[r²SCAN] amorphous form of Ga2O3, Ga atom (bonded to 4 O; 3.70 Å from the defect) at an O vacancy holding one H (charge +1; as H on metal; the missing O was bonded to 3 Ga; nearest metals Ga at 1.9 Å, Ga at 2.0 Å, Ga at 2.4 Å, Ga at 2.8 Å and Ga at 3.6 Å) (remark: such values missed their lab check; a learned potential made the glass): quadrupole coupling C_Q of ⁷¹Ga = -16.2 MHz, field-gradient asymmetry η = 0.53
[r²SCAN] In-Ga-O in the amorphous phase (In:Ga at. ratio 1:5), Ga atom (bonded to 5 O; 3.79 Å from the defect) at an O vacancy holding one H (charge -1; as H on metal; the missing O was bonded to 3 Ga; nearest metals Ga at 1.9 Å, Ga at 2.1 Å, Ga at 2.2 Å, Ga at 3.2 Å and Ga at 3.3 Å) (remark: such values missed their lab check; a learned potential made the glass; metals trap two of the electrons, and in HSE06 such forms are almost never as stable as charge +1): quadrupole coupling C_Q of ⁷¹Ga = 15.0 MHz, field-gradient asymmetry η = 0.43
[LAK on r2SCAN geometries] Ga-Zn-O in the amorphous phase (Ga:Zn at. ratio 1:2), Ga atom (bonded to 4 O; 3.53 Å from the defect) at an O vacancy (charge +2; the missing O was bonded to 1 Ga and 3 Zn; nearest metals Zn at 2.5 Å, Zn at 2.7 Å, Zn at 2.8 Å, Zn at 2.9 Å and Ga at 3.0 Å) (remark: such values missed their lab check; a learned potential made the glass; includes a lasting rearrangement of the glass; the sign means little, as η is near 1): quadrupole coupling C_Q of ⁷¹Ga = 17.4 MHz
[LAK on r2SCAN geometries] Ga-Zn-O in the amorphous phase (Ga:Zn at. ratio 5:1), Ga atom (bonded to 4 O at 1.81 to 1.88 Å), defect-free, melt-quenched sample 8 (remark: such values missed their lab check; a learned potential made the glass; the sign means little, as η is near 1): quadrupole coupling C_Q of ⁷¹Ga = 9.8 MHz
[r²SCAN] amorphous In-Ga oxide (In:Ga = 1:2), Ga atom (bonded to 4 O; 3.33 Å from the defect) at interstitial H (charge +1; as a hydroxyl; nearest metals Ga at 2.5 Å, Ga at 2.7 Å, Ga at 2.7 Å, In at 2.7 Å and Ga at 3.3 Å) (remark: such values missed their lab check; a learned potential made the glass; the sign means little, as η is near 1): quadrupole coupling C_Q of ⁷¹Ga = 11.1 MHz, field-gradient asymmetry η = 0.92
[LAK on r2SCAN geometries] amorphous oxide with a metal composition of In:Ga:Zn = 3:1:2, Ga atom (bonded to 4 O; 2.72 Å from the defect) at interstitial H (charge -1; as H on metal; nearest metals In at 1.8 Å, Zn at 2.0 Å, Ga at 2.7 Å, In at 2.8 Å and Zn at 2.9 Å) (remark: such values missed their lab check; a learned potential made the glass; usually not the lowest form at this charge; includes a lasting rearrangement of the glass): quadrupole coupling C_Q of ⁷¹Ga = 17.5 MHz
[r²SCAN] amorphous oxide with a metal composition of In:Ga:Zn = 3:2:1, Ga atom (bonded to 4 O; 2.33 Å from the defect) at interstitial H (charge +1; as a hydroxyl; nearest metals Ga at 2.3 Å, Zn at 2.5 Å, Ga at 2.7 Å, In at 2.7 Å and Ga at 3.0 Å) (remark: such values missed their lab check; a learned potential made the glass): quadrupole coupling C_Q of ⁷¹Ga = -16.2 MHz, field-gradient asymmetry η = 0.77
[HSE06 on r2SCAN geometries] amorphous oxide with a metal composition of In:Ga:Zn = 1:4:1, Ga atom (bonded to 5 O; to 6 O without the defect; 3.14 Å from the defect) at interstitial H (charge +1; as a hydroxyl; nearest metals Ga at 2.3 Å, Ga at 2.4 Å, Ga at 2.7 Å, Ga at 3.0 Å and Ga at 3.0 Å) (remark: such values missed their lab check; a learned potential made the glass): quadrupole coupling C_Q of ⁷¹Ga = 21.8 MHz
[r²SCAN] Ga-Zn-O in the amorphous phase (Ga:Zn at. ratio 2:1), Ga atom (bonded to 4 O; 3.12 Å from the defect) at an O vacancy holding one H (charge +1; as H on metal; the missing O was bonded to 2 Ga and 1 Zn; nearest metals Zn at 1.9 Å, Ga at 2.0 Å, Ga at 2.5 Å, Ga at 3.1 Å and Ga at 3.2 Å) (remark: such values missed their lab check; a learned potential made the glass): quadrupole coupling C_Q of ⁷¹Ga = -15.2 MHz, field-gradient asymmetry η = 0.80
[r2SCAN with semicore states] amorphous oxide with a metal composition of In:Ga:Zn = 1:3:2, Ga atom (bonded to 4 O at 1.83 to 2.02 Å), defect-free, melt-quenched sample 8 (remark: such values missed their lab check; a learned potential made the glass): quadrupole coupling C_Q of ⁷¹Ga = -23.7 MHz
[HSE06 on r2SCAN geometries] Ga-Zn-O in the amorphous phase (Ga:Zn at. ratio 1:5), Ga atom (bonded to 4 O; 3.93 Å from the defect) at an O vacancy holding one H (charge -1; as H on metal; the missing O was bonded to 4 Zn; nearest metals Zn at 1.9 Å, Zn at 2.0 Å, Zn at 2.1 Å, Zn at 2.2 Å and Zn at 3.4 Å) (remark: such values missed their lab check; a learned potential made the glass; it may ionize in a larger cell; metals trap two of the electrons, and in HSE06 such forms are almost never as stable as charge +1): quadrupole coupling C_Q of ⁷¹Ga = 13.3 MHz
[HSE06 on r2SCAN geometries] amorphous oxide with a metal composition of In:Ga:Zn = 1:2:1, Ga atom (bonded to 4 O; 3.59 Å from the defect) at an O vacancy (charge 0; the missing O was bonded to 1 In and 2 Ga; nearest metals Ga at 1.4 Å, Ga at 1.5 Å, In at 3.3 Å, In at 3.4 Å and Ga at 3.5 Å) (remark: such values missed their lab check; a learned potential made the glass; includes a lasting rearrangement of the glass): quadrupole coupling C_Q of ⁷¹Ga = 23.3 MHz
[LAK on r2SCAN geometries] In-Ga-O in the amorphous phase (In:Ga at. ratio 3:1), Ga atom (bonded to 4 O at 1.83 to 1.93 Å), defect-free, melt-quenched sample 6 (remark: such values missed their lab check; a learned potential made the glass): quadrupole coupling C_Q of ⁷¹Ga = -11.8 MHz
[HSE06 on r2SCAN geometries] amorphous oxide with a metal composition of In:Ga:Zn = 1:3:6, Ga atom (bonded to 4 O; 3.97 Å from the defect) at an O vacancy (charge 0; the missing O was bonded to 1 Ga and 3 Zn; nearest metals Ga at 1.6 Å, Zn at 1.6 Å, Zn at 2.1 Å, Zn at 2.4 Å and Ga at 3.4 Å) (remark: such values missed their lab check; a learned potential made the glass): quadrupole coupling C_Q of ⁷¹Ga = 26.3 MHz
[r²SCAN] amorphous In-Ga-Zn oxide (In:Ga:Zn = 2:1:2), Ga atom (with a share of the trapped electrons; neighbours O at 1.91, 1.96 and 2.01 Å; nearest metal In at 2.78 Å; 1.56 Å from the defect) at an O vacancy with one H 2.2 Å away (charge -1; as H on metal; the missing O was bonded to 3 In and 1 Ga; the metals nearest to the vacant site are Ga at 1.6 Å, In at 2.2 Å, In at 2.5 Å, In at 2.5 Å and Ga at 3.4 Å) (remark: such values missed their lab check; a learned potential made the glass; it may ionize in a larger cell; metals trap two of the electrons, and in HSE06 such forms are almost never as stable as charge +1): quadrupole coupling C_Q of ⁷¹Ga = -24.3 MHz, field-gradient asymmetry η = 0.22
[HSE06 on r2SCAN geometries] amorphous phase of InGaZnO4 (3 K/ps quench), Ga atom (bonded to 4 O; 3.52 Å from the defect) at interstitial H (charge +1; as a hydroxyl; nearest metals Ga at 2.4 Å, Zn at 2.5 Å, In at 2.9 Å, Zn at 3.0 Å and Ga at 3.3 Å) (remark: such values missed their lab check; a learned potential made the glass; the sign means little, as η is near 1): quadrupole coupling C_Q of ⁷¹Ga = 13.4 MHz
[LAK on r2SCAN geometries] amorphous oxide with a metal composition of In:Ga:Zn = 10:1:1, Ga atom (bonded to 5 O; 3.99 Å from the defect) at an O vacancy with one H 3.6 Å away (charge -1; as H on metal; the missing O was bonded to 3 In and 1 Zn; the metals nearest to the vacant site are In at 1.7 Å, In at 2.0 Å, In at 2.3 Å, In at 3.5 Å and In at 3.9 Å) (remark: such values missed their lab check; a learned potential made the glass; it may ionize in a larger cell; metals trap two of the electrons, and in HSE06 such forms are almost never as stable as charge +1): quadrupole coupling C_Q of ⁷¹Ga = 16.5 MHz
[LAK on r2SCAN geometries] In-Ga-O in the amorphous phase (In:Ga at. ratio 1:1), Ga atom (bonded to 4 O; 2.40 Å from the defect) at interstitial H (charge -1; as a hydroxyl; nearest metals Ga at 2.4 Å, Ga at 2.6 Å, Ga at 2.6 Å, In at 2.7 Å and In at 3.4 Å) (remark: such values missed their lab check; a learned potential made the glass; metals trap two of the electrons, and in HSE06 such forms are almost never as stable as charge +1): quadrupole coupling C_Q of ⁷¹Ga = 12.3 MHz
[HSE06 on r2SCAN geometries] amorphous oxide with a metal composition of In:Ga:Zn = 2:3:1, Ga atom (bonded to 4 O; to 5 O without the defect; 2.31 Å from the defect) at an O vacancy (charge +2; the missing O was bonded to 1 In and 2 Ga; nearest metals Ga at 1.9 Å, Ga at 2.3 Å, In at 2.5 Å, In at 3.0 Å and Ga at 3.2 Å) (remark: such values missed their lab check; a learned potential made the glass): quadrupole coupling C_Q of ⁷¹Ga = 16.7 MHz
[r²SCAN] amorphous oxide with a metal composition of In:Ga:Zn = 1:1:4, Ga atom (bonded to 4 O; 3.90 Å from the defect) at an O vacancy holding two H (charge +2; as one H on metal and a hydroxyl; the missing O was bonded to 1 In, 1 Ga and 2 Zn; nearest metals Ga at 1.9 Å, Zn at 2.0 Å, In at 2.6 Å, Ga at 3.3 Å and Zn at 3.5 Å) (remark: such values missed their lab check; a learned potential made the glass; the structure isn't a minimum in HSE06): quadrupole coupling C_Q of ⁷¹Ga = -14.9 MHz, field-gradient asymmetry η = 0.19
[r²SCAN] Ga-Zn-O in the amorphous phase (Ga:Zn at. ratio 1:1), Ga atom (bonded to 5 O; 3.73 Å from the defect) at an O vacancy (charge 0; the missing O was bonded to 1 Ga and 2 Zn; nearest metals Ga at 1.5 Å, Zn at 1.6 Å, Zn at 1.7 Å, Zn at 3.5 Å and Zn at 3.6 Å) (remark: such values missed their lab check; a learned potential made the glass): quadrupole coupling C_Q of ⁷¹Ga = 22.9 MHz, field-gradient asymmetry η = 0.59
[r²SCAN] amorphous oxide with a metal composition of In:Ga:Zn = 5:1:6, Ga atom (bonded to 5 O; to 4 O without the defect; 3.27 Å from the defect) at an O vacancy (charge +2; the missing O was bonded to 4 Zn; nearest metals Zn at 2.0 Å, Zn at 2.1 Å, Zn at 2.1 Å, Zn at 2.3 Å and Ga at 3.3 Å) (remark: such values missed their lab check; a learned potential made the glass): quadrupole coupling C_Q of ⁷¹Ga = -15.6 MHz, field-gradient asymmetry η = 0.56
[LAK on r2SCAN geometries] In-Ga-O in the amorphous phase (In:Ga at. ratio 2:1), Ga atom (bonded to 5 O; 2.46 Å from the defect) at an O vacancy holding one H (charge +1; as H on metal; the missing O was bonded to 2 In and 2 Ga; nearest metals Ga at 2.0 Å, In at 2.0 Å, In at 2.2 Å, Ga at 2.5 Å and Ga at 3.7 Å) (remark: such values missed their lab check; a learned potential made the glass): quadrupole coupling C_Q of ⁷¹Ga = 18.8 MHz
[LAK on r2SCAN geometries] amorphous In-Ga-Zn oxide (In:Ga:Zn = 2:1:1), Ga atom (bonded to 5 O at 1.88 to 2.16 Å), defect-free, quenched sample 8 (remark: such values missed their lab check; a learned potential made the glass): quadrupole coupling C_Q of ⁷¹Ga = 11.3 MHz